DFT results

PtCu2Al (C2/m) by PBE => shortest Al nearest-neighbour distance 2.599 Å, distance from Al to its farthest first-shell neighbor 2.837 Å
NbMoN2 (P63/mmc), +1.6% uniaxial strain along [0001] by MACE-MPA-0 (machine-learned potential) => average volume per atom 10.5 A^3/atom
ferroelectric LiNbO3 (R3c, no. 161) by PBE (remark: doubtful: it includes the strain energy of another functional's geometry) => enthalpy of formation -2.59 eV/atom; vs measured: formation enthalpy -1365.2 kJ/mol (hexagonal, 298 K)
MoSSe, sheet, at the lattice parameters of ZrSSe by PBE => mean nearest-neighbour (NN) spacing 2.545 Å, out-of-plane distance between the outermost atoms 2.781 Å, mean bond length between the Mo site and its 6 nearest neighbours 2.572 Å
trigonal Cu2ZrN2 (P-3m1, no. 164) by PET-OMAD-S (machine-learned potential) => enthalpy of formation -0.52 eV/atom
TiTa2Al9 (Fmmm), +0.5% biaxial strain in the (001) plane by PET-OMat-S (machine-learned potential) (remark: without LO-TO splitting) => highest-frequency Γ mode without LO–TO splitting 366 cm⁻¹
hexagonal Y4As2S3 (P-6m2, no. 187) by LDA => enthalpy of formation -1.84 eV/atom
HfZr2Ta3N6 (Pmm2), +1% biaxial strain in the (010) plane, other dimensions held by r²SCAN+SOC => average DOS within approximately ±0.4 eV of the Fermi level 0.349 states/eV per atom
rhombohedral HfSi3O8 (R3m, no. 160), at the lattice parameters of GeSi3O8 by HSE06@PBE => calculated direct gap Eg,dir 6.202 eV
rhombohedral LiInCl4 (R-3m, no. 166), under an applied pressure of 2 GPa by PBEsol (remark: without LO-TO splitting) => highest-frequency Γ mode without LO–TO splitting 345 cm⁻¹
GeScSbTe4, sheet by PBE => calculated energy band gap 0.17 eV
rhombohedral VWCN (R3m, no. 160), +2% axial strain in the [0001] direction by PBEsol => average DOS within approximately ±0.2 eV of the Fermi level 0.429 states/eV per atom, avg. Fermi velocity vF 4.628 10⁵ m/s, strain energy Es 3.842 meV atom⁻¹, uniaxial stress σ (positive in tension) 6.609 GPa